Crystal; Symmetry; Functional; Result
Pd1 Se2 Te1 Y4; P2/m; r²SCAN+rVV10; "mean Bader atomic volume of yttrium 16.3 Å³; mean Bader atomic volume of palladium 34.1 Å³; mean Bader atomic volume of tellurium 38.0 Å³; mean Bader atomic volume of selenium 32.3 Å³"
K1 O8 P2 Sb1; R-3; DFT-r2SCAN; "mean Bader atomic volume of potassium 22.1 Å³; mean Bader atomic volume of antimony 8.4 Å³; mean Bader atomic volume of phosphorus 2.9 Å³; mean Bader atomic volume of oxygen 16.1 Å³"
Mg1 Pd1; P4/mmm; DFT-r2SCAN; "mean Bader atomic volume of magnesium 5.5 Å³; mean Bader atomic volume of palladium 25.9 Å³"
hexagonal close-packed Pt; -; DFT-r2SCAN; mean Bader atomic volume of platinum 15.4 Å³
La3ZnN; Pnma; r²SCAN+rVV10; "mean Bader atomic volume of lanthanum 25.8 Å³; mean Bader atomic volume of zinc 34.9 Å³; mean Bader atomic volume of nitrogen 15.2 Å³"
Ag2 Sb2 Sr1; P4/nmm; r²SCAN+rVV10; "mean Bader atomic volume of strontium 20.9 Å³; mean Bader atomic volume of silver 22.8 Å³; mean Bader atomic volume of antimony 31.1 Å³"
ordered BaSe0.25S0.75; P2/m; r²SCAN+rVV10; "mean Bader atomic volume of barium 28.7 Å³; mean Bader atomic volume of selenium 40.0 Å³; mean Bader atomic volume of sulfur 36.3 Å³"
Br12 Ca1 Cd3 Rb4; Im-3m; r²SCAN+rVV10; "mean Bader atomic volume of rubidium 32.0 Å³; mean Bader atomic volume of calcium 12.9 Å³; mean Bader atomic volume of cadmium 16.3 Å³; mean Bader atomic volume of bromine 39.7 Å³"
Ag1 As2 Cl3 Hg3; C2/c; r²SCAN+rVV10; "mean Bader atomic volume of silver 23.8 Å³; mean Bader atomic volume of mercury 25.7 Å³; mean Bader atomic volume of arsenic 22.4 Å³; mean Bader atomic volume of chlorine 28.4 Å³"
As4 Mo1; C2/c; DFT-r2SCAN; "mean Bader atomic volume of molybdenum 16.1 Å³; mean Bader atomic volume of arsenic 20.7 Å³"
F6 In2 Na1 Sc1; R3m; DFT-r2SCAN; "mean Bader atomic volume of sodium 8.1 Å³; mean Bader atomic volume of scandium 8.2 Å³; mean Bader atomic volume of indium 27.0 Å³; mean Bader atomic volume of fluorine 15.1 Å³"
Ag1 Au1 Zn14; Amm2; DFT-r2SCAN; "mean Bader atomic volume of silver 16.9 Å³; mean Bader atomic volume of gold 20.2 Å³; mean Bader atomic volume of zinc 14.0 Å³"
Mn1 Pt2 W1; P4/mmm; DFT-r2SCAN; "mean Bader atomic volume of tungsten 13.4 Å³; mean Bader atomic volume of manganese 10.7 Å³; mean Bader atomic volume of platinum 17.9 Å³"
Cr1 Mn2 Se6 V1; R3; DFT-r2SCAN; "mean Bader atomic volume of manganese 11.2 Å³; mean Bader atomic volume of chromium 11.0 Å³; mean Bader atomic volume of vanadium 10.9 Å³; mean Bader atomic volume of selenium 26.9 Å³"
Cd3 Na4 O8 Pa1; R-3m; DFT-r2SCAN; "mean Bader atomic volume of sodium 8.2 Å³; mean Bader atomic volume of cadmium 14.3 Å³; mean Bader atomic volume of protactinium 15.3 Å³; mean Bader atomic volume of oxygen 15.2 Å³"
P1 Pd8 Sr2; Amm2; DFT-r2SCAN; "mean Bader atomic volume of strontium 17.6 Å³; mean Bader atomic volume of palladium 19.3 Å³; mean Bader atomic volume of phosphorus 15.5 Å³"
Bi1 Ca2 F2; I4/mmm; DFT-r2SCAN; "mean Bader atomic volume of calcium 13.1 Å³; mean Bader atomic volume of bismuth 47.7 Å³; mean Bader atomic volume of fluorine 13.7 Å³"
Ir1 O12 Sr4 Ti3; P4/m; DFT-r2SCAN; "mean Bader atomic volume of strontium 15.4 Å³; mean Bader atomic volume of titanium 6.7 Å³; mean Bader atomic volume of iridium 11.5 Å³; mean Bader atomic volume of oxygen 12.2 Å³"
Al3 Pd1 Y1; Pnma; DFT-r2SCAN; "mean Bader atomic volume of yttrium 17.2 Å³; mean Bader atomic volume of palladium 32.8 Å³; mean Bader atomic volume of aluminum 14.6 Å³"
Zr2TiPd; P4/mmm; DFT-r2SCAN; "mean Bader atomic volume of zirconium 18.6 Å³; mean Bader atomic volume of titanium 16.3 Å³; mean Bader atomic volume of palladium 23.8 Å³"
Y4Bi2Sb; I-42d; r²SCAN+rVV10; "mean Bader atomic volume of yttrium 18.7 Å³; mean Bader atomic volume of bismuth 42.6 Å³; mean Bader atomic volume of antimony 41.5 Å³"
SrIrP; P213; DFT-r2SCAN; "mean Bader atomic volume of strontium 18.4 Å³; mean Bader atomic volume of iridium 25.8 Å³; mean Bader atomic volume of phosphorus 19.5 Å³"
C32H16F12N6O4S8Zn; P-1; r²SCAN+rVV10; mean Bader atomic volume of fluorine 15.2 Å³
Sc4PtCu3; R-3m; DFT-r2SCAN; "mean Bader atomic volume of scandium 11.1 Å³; mean Bader atomic volume of platinum 29.0 Å³; mean Bader atomic volume of copper 21.2 Å³"
Ta6Mo; R-3m; DFT-r2SCAN; "mean Bader atomic volume of tantalum 17.5 Å³; mean Bader atomic volume of molybdenum 18.7 Å³"
KCrV2O7; P2/c; r²SCAN+U; "mean Bader atomic volume of potassium 18.8 Å³; mean Bader atomic volume of chromium 7.6 Å³; mean Bader atomic volume of vanadium 6.6 Å³; mean Bader atomic volume of oxygen 13.2 Å³"
C3 Ge3 Mo2 Ti4; C2/c; DFT-r2SCAN; "mean Bader atomic volume of titanium 9.2 Å³; mean Bader atomic volume of molybdenum 13.7 Å³; mean Bader atomic volume of germanium 19.9 Å³; mean Bader atomic volume of carbon 11.6 Å³"
Br5 K3 Tl2; C2/m; r²SCAN+rVV10; "mean Bader atomic volume of potassium 21.9 Å³; mean Bader atomic volume of thallium 33.9 Å³; mean Bader atomic volume of bromine 43.2 Å³"
Ca1 La3 Ru1; Pm-3m; DFT-r2SCAN; "mean Bader atomic volume of calcium 31.5 Å³; mean Bader atomic volume of lanthanum 38.5 Å³; mean Bader atomic volume of ruthenium 33.9 Å³"
Ni4 Pt3 Zn1; Pmma; DFT-r2SCAN; "mean Bader atomic volume of nickel 10.4 Å³; mean Bader atomic volume of platinum 16.7 Å³; mean Bader atomic volume of zinc 10.6 Å³"
Se8 Sn1 Zr4; R-3m; r²SCAN+rVV10; "mean Bader atomic volume of zirconium 13.8 Å³; mean Bader atomic volume of tin 21.4 Å³; mean Bader atomic volume of selenium 33.0 Å³"
Ba3In2O4S2; I4/mmm; DFT-r2SCAN; "mean Bader atomic volume of barium 23.8 Å³; mean Bader atomic volume of indium 14.6 Å³; mean Bader atomic volume of oxygen 15.1 Å³; mean Bader atomic volume of sulfur 30.2 Å³"